First-principles data

With r2SCAN shifted to the HSE06 gap, we obtain for lanthanum bismuth tin oxide (La3BiSn4O14) (space group R-3m, No. 166) a refractive index in the long-wavelength limit of 2.05, an ε_inf of 4.19, a 589 nm refractive index of 2.09, a long-wavelength birefringence of 0.021, an optical birefringence at 589 nm of 0.025 and an Abbe value of 32. Calculations on SrFeBP2O8(OH)2 (space group C2/c, No. 15) with r2SCAN+U shifted to the HSE06 gap yield a refractive index in the long-wavelength limit of 1.70, an ε_inf of 2.90, a 589 nm refractive index of 1.73, a long-wavelength birefringence of 0.038, an optical birefringence at 589 nm of 0.046 and an Abbe value of 32. Calculations on SiAs4Te7 (space group P-3m1) with r2SCAN+rVV10 shifted to the HSE06 gap yield a refractive index in the long-wavelength limit of 8.69, an ε_inf of 75.6, a 589 nm refractive index of 4.91, a long-wavelength birefringence of 1.157, an optical birefringence at 589 nm of 1.013 and a photon energy hν at the 1 per micron onset of direct absorption of 0.37 eV. With r2SCAN shifted to the HSE06 gap, we obtain for magnesium zinc niobium oxide (Mg30ZnNbO32) (space group P4/mmm, No. 123) a refractive index in the long-wavelength limit of 1.74, an ε_inf of 3.03, a 589 nm refractive index of 1.76, a long-wavelength birefringence of 0.003, an optical birefringence at 589 nm of 0.004 and a photon energy hν at the 1 per micron onset of direct absorption of 5.27 eV. Calculations on AlTaO4 (aluminium tantalate) (space group Pnc2, No. 30) with r2SCAN shifted to the HSE06 gap yield a refractive index in the long-wavelength limit of 2.04, an ε_inf of 4.15, a 589 nm refractive index of 2.08, a long-wavelength birefringence of 0.109, an optical birefringence at 589 nm of 0.119 and an Abbe value of 39. With r2SCAN+U shifted to the HSE06 gap, we obtain for NaFe(PO4)F (space group C2/c, No. 15) a refractive index in the long-wavelength limit of 1.73, an ε_inf of 2.99, a 589 nm refractive index of 1.78, a long-wavelength birefringence of 0.086, an optical birefringence at 589 nm of 0.114 and an Abbe value of 21. With r2SCAN+rVV10 shifted to the HSE06 gap, we obtain for KErCl4 (space group C2/c) a refractive index in the long-wavelength limit of 1.63, an ε_inf of 2.65, a 589 nm refractive index of 1.65, a long-wavelength birefringence of 0.022, an optical birefringence at 589 nm of 0.024 and an Abbe value of 43. Calculations on protactinium bromide (PaBr3) (space group P-1, No. 2) with r2SCAN+rVV10 shifted to the HSE06 gap yield a refractive index in the long-wavelength limit of 2.28, an ε_inf of 5.18, a 589 nm refractive index of 1.98, a long-wavelength birefringence of 0.461, an optical birefringence at 589 nm of 0.451 and a photon energy hν at the 1 per micron onset of direct absorption of 1.09 eV. With r2SCAN+rVV10 shifted to the HSE06 gap, we obtain for wurtzite CuI (space group P63mc) a refractive index in the long-wavelength limit of 2.30, an ε_inf of 5.28, a 589 nm refractive index of 2.41, a long-wavelength birefringence of 0.022, an optical birefringence at 589 nm of 0.027 and an Abbe value of 14. Experiment gives CuI (F-43m) an electronic permittivity of 5.5 (optical dielectric constant). Experiment gives CuI (cubic, F-43m) a refractive index of 2.346 (at 589 nm). Calculations on potassium cadmium palladium fluoride (K3Cd2PdF9) (space group P-3m1, No. 164) with r2SCAN shifted to the HSE06 gap yield a refractive index in the long-wavelength limit of 1.52, an ε_inf of 2.30, a 589 nm refractive index of 1.53, a long-wavelength birefringence of 0.015, an optical birefringence at 589 nm of 0.023 and an Abbe value of 37. Calculations on calcium erbium silver telluride (CaErAgTe3) (space group P2_1/m, No. 11) with r2SCAN+rVV10 shifted to the HSE06 gap yield a refractive index in the long-wavelength limit of 2.90, an ε_inf of 8.42, a 589 nm refractive index of 3.35, a long-wavelength birefringence of 0.066, an optical birefringence at 589 nm of 0.194 and a photon energy hν at the 1 per micron onset of direct absorption of 1.78 eV. Calculations on TlIrTeO6 (space group Imma, No. 74) with r2SCAN shifted to the HSE06 gap yield a refractive index in the long-wavelength limit of 2.81, an ε_inf of 7.91, a 589 nm refractive index of 2.82, a long-wavelength birefringence of 0.900, an optical birefringence at 589 nm of 1.431 and a photon energy hν at the 1 per micron onset of direct absorption of 1.51 eV. With r2SCAN+U shifted to the HSE06 gap, we obtain for scandium indium chromium fluoride (ScInCrF6) (space group C2, No. 5) a refractive index in the long-wavelength limit of 1.57, an ε_inf of 2.46, a 589 nm refractive index of 1.59, a long-wavelength birefringence of 0.013, an optical birefringence at 589 nm of 0.014 and an Abbe value of 35. Calculations on KSc(SeO4)2 (space group C2/m, No. 12) with r2SCAN shifted to the HSE06 gap yield a refractive index in the long-wavelength limit of 1.65, an ε_inf of 2.73, a 589 nm refractive index of 1.67, a long-wavelength birefringence of 0.026, an optical birefringence at 589 nm of 0.026 and an Abbe value of 50. Calculations on Na2PdCl6 (sodium hexachloropalladate) (space group R-3, No. 148) with r2SCAN+rVV10 shifted to the HSE06 gap yield a refractive index in the long-wavelength limit of 2.13, an ε_inf of 4.53, a 589 nm refractive index of 2.35, a long-wavelength birefringence of 0.015, an optical birefringence at 589 nm of 0.029 and a photon energy hν at the 1 per micron onset of direct absorption of 2.92 eV. Calculations on calcium palladium fluoride (Ca2PdF6) (space group Cmce, No. 64) with r2SCAN shifted to the HSE06 gap yield a refractive index in the long-wavelength limit of 1.57, an ε_inf of 2.46, a 589 nm refractive index of 1.58, a long-wavelength birefringence of 0.053, an optical birefringence at 589 nm of 0.058 and an Abbe value of 59.